Calculated properties

3C-AlN / an optimally tuned hybrid (PBE-based) / computed excess of the least direct gap over the band gap, by the optimally tuned hybrid: 1.01 eV / tuned share of exact exchange at short range: 29.1 % / spread of the Wannier function that it's tuned on: 1.29 Å²
CsCuHg5As4Te4Se8 (#82) / an optimally tuned hybrid (PBE-based, with a spin-orbit correction) / computed excess of the least direct gap over the band gap, by the optimally tuned hybrid: 0.03 eV
Cu5Ga2Al3O10 (#166) / an optimally tuned hybrid (PBE-based, with a spin-orbit correction) / computed excess of the least direct gap over the band gap, by the optimally tuned hybrid: 0.96 eV
PtGeIrAsS2 (#29) / an optimally tuned hybrid (PBE-based, with a spin-orbit correction) / computed excess of the least direct gap over the band gap, by the optimally tuned hybrid: 0.06 eV